First-principles data

1. In2B3P5 (space group No. 44): LDA density of electronic states g(E) within roughly 0.2 eV on either side of the Fermi level 0.082 states/eV per atom
2. titanium copper germanide TiCu2Ge (space group No. 123): HSEsol density of electronic states g(E) within roughly 0.2 eV on either side of the Fermi level 0.315 states/eV per atom, mean Fermi speed 5.310 10⁵ m/s
3. Ta-V-Rh compound Ta2VRh (space group No. 123): PBEsol density of electronic states g(E) within roughly 0.2 eV on either side of the Fermi level 0.852 states/eV per atom, mean Fermi speed 3.369 10⁵ m/s, Voigt–Reuss–Hill shear modulus 67.37 GPa, VRH-averaged elastic modulus E 184.4 GPa, elastic stiffness c11 294.4 GPa, elastic stiffness c12 221.9 GPa
4. lutetium cobalt boride LuCo3B2 (space group No. 191): HSE06 density of electronic states g(E) within roughly 0.2 eV on either side of the Fermi level 0.301 states/eV per atom
5. Zr-Cu-Al compound ZrCuAl2 (space group No. 123): HSE06 density of electronic states g(E) within roughly 0.2 eV on either side of the Fermi level 0.294 states/eV per atom, mean Fermi speed 6.946 10⁵ m/s, Voigt–Reuss–Hill shear modulus 76.45 GPa, VRH-averaged elastic modulus E 187.3 GPa, elastic stiffness c11 192.6 GPa, elastic stiffness c12 79.08 GPa
6. Ba-Ag-In compound Ba2Ag2In (space group No. 71): LDA density of electronic states g(E) within roughly 0.2 eV on either side of the Fermi level 0.680 states/eV per atom
7. barium copper silicide Ba2CuSi (space group No. 160): AM05 density of electronic states g(E) within roughly 0.2 eV on either side of the Fermi level 0.770 states/eV per atom, mean Fermi speed 2.964 10⁵ m/s
8. tungsten nitride W3N2 (space group No. 166): r2SCAN+rVV10 density of electronic states g(E) within roughly 0.2 eV on either side of the Fermi level 0.461 states/eV per atom
9. alpha-Ti (space group P63/mmc), +0.5% biaxial strain in the (10-10) plane: HSE03 density of electronic states g(E) within roughly 0.2 eV on either side of the Fermi level 0.651 states/eV per atom, mean Fermi speed 3.817 10⁵ m/s
10. tin telluride SnTe (space group No. 131), on the lattice of PtTe: r2SCAN (remark: doubtful) density of electronic states g(E) within roughly 0.2 eV on either side of the Fermi level 0.461 states/eV per atom
11. Fe-Au-Rh compound FeAu2Rh (space group No. 119), at 4 GPa: vdW-DF2 density of electronic states g(E) within roughly 0.2 eV on either side of the Fermi level 0.638 states/eV per atom, mean Fermi speed 3.788 10⁵ m/s, spin polarization around the Fermi energy -46.85 %, maximum atom-resolved spin moment 3.216 μ_B
12. Hf-W-Ni compound Hf2WNi (space group No. 123), on the lattice of Ti2WNi: r2SCAN density of electronic states g(E) within roughly 0.2 eV on either side of the Fermi level 0.721 states/eV per atom, mean Fermi speed 4.300 10⁵ m/s
13. Ba-Ga-Sn compound BaGa2Sn3 (space group No. 191): r2SCAN (remark: doubtful) density of electronic states g(E) within roughly 0.2 eV on either side of the Fermi level 0.426 states/eV per atom
14. Mo-Ni-Ga compound MoNiGa (space group No. 74): HSE06 density of electronic states g(E) within roughly 0.2 eV on either side of the Fermi level 0.359 states/eV per atom
15. NaSmO2 (space group I41/amd): PBEsol density of electronic states g(E) within roughly 0.2 eV on either side of the Fermi level 2.155 states/eV per atom, spin polarization around the Fermi energy 100 %, maximum atom-resolved spin moment 5.025 μ_B
16. yttrium oxide Y4O (space group No. 221), on the lattice of La4O: OFR2 density of electronic states g(E) within roughly 0.2 eV on either side of the Fermi level 1.597 states/eV per atom
17. Au-Ag-Sn compound AuAgSn (space group No. 129): PBEsol density of electronic states g(E) within roughly 0.2 eV on either side of the Fermi level 0.335 states/eV per atom, Drude ħω_p (rms average over x, y and z) 7.535 eV, Drude plasma frequency for light polarized in the basal plane 7.887 eV, Drude plasma frequency for light polarized along c 6.776 eV, (ρλ)_avg over directions 10.01 10⁻¹⁶ Ω m², resistivity–mean free path product in the basal plane 9.147 10⁻¹⁶ Ω m²
18. manganese iron boride Mn2FeB2 (space group No. 65): PBEsol density of electronic states g(E) within roughly 0.2 eV on either side of the Fermi level 0.800 states/eV per atom, spin polarization around the Fermi energy 24.34 %, Voigt–Reuss–Hill shear modulus 156.3 GPa, VRH-averaged elastic modulus E 387.3 GPa, maximum atom-resolved spin moment 2.219 μ_B, ν (Hill average) 0.239
19. Ti-Ni-Ag compound Ti2NiAg (space group No. 123): HSE12s density of electronic states g(E) within roughly 0.2 eV on either side of the Fermi level 1.077 states/eV per atom, mean Fermi speed 3.195 10⁵ m/s
20. Ba-Ni-Sn compound BaNiSn3 (space group No. 107), on the lattice of SrNiSn3: HSE06 density of electronic states g(E) within roughly 0.2 eV on either side of the Fermi level 0.297 states/eV per atom
21. Ta2GeB (space group No. 194): N12 density of electronic states g(E) within roughly 0.2 eV on either side of the Fermi level 0.469 states/eV per atom
22. HfSiCSn (space group R3m), on the lattice of GeSiCSn: PBEsol density of electronic states g(E) within roughly 0.2 eV on either side of the Fermi level 1.092 states/eV per atom, mean Fermi speed 2.173 10⁵ m/s
23. Ti-Nb-Ni-Zn compound TiNbNi2Zn2 (space group No. 164), -1% uniaxial strain along [1-100]: HSE06 density of electronic states g(E) within roughly 0.2 eV on either side of the Fermi level 0.357 states/eV per atom, strain energy E_s 0.891 meV per atom, σ (uniaxial, tension positive) -2.086 GPa
24. BaLaCu2Ge2 (space group P-3m1): PBEsol density of electronic states g(E) within roughly 0.2 eV on either side of the Fermi level 0.583 states/eV per atom, Voigt–Reuss–Hill shear modulus 29.36 GPa, VRH-averaged elastic modulus E 76.64 GPa, elastic stiffness c11 112.8 GPa, elastic stiffness c12 51.89 GPa, elastic stiffness c13 45.19 GPa